First-principles data

We ran HSE06 on a (001) film of WMoIrAg (about 10 Å thick (on the ordered crystal's own axes), with Nb for the outermost Mo) and found that its calculated electronic band gap is 0.00 eV. When the (100) surface of MgZnSe2 (space group Pmn21) (8.2 Å film) is calculated with LDA, the calculated electronic band gap is 2.18 eV. We ran WC on RhPd<sub>8</sub> (space group I4/mmm) and found that its calculated electronic band gap is 0.00 eV. We ran rMS-RPBEl on the (0001) surface of Ca4Zn2Al (space group R-3m) (8.4 Å film) and found that its calculated electronic band gap is 0.00 eV. When SnBiSbTe4 (space group P2/m) is calculated with SG4, the calculated electronic band gap is 0.30 eV. We ran HSE06+D3 on a 2D sheet of ZrSn<sub>3</sub>S<sub>7</sub>Se (space group Pm) (2 ML) and found that its calculated electronic band gap is 1.15 eV. When a (100)-oriented surface of CaMgPt<sub>2</sub>Al (space group I-4m2) (film thickness 10.2 Å) is calculated with HSE06, the calculated electronic band gap is 0.00 eV. When Mn6Fe6Co2Ni (space group Cm) is calculated with HSE06, the calculated electronic band gap is 0.00 eV.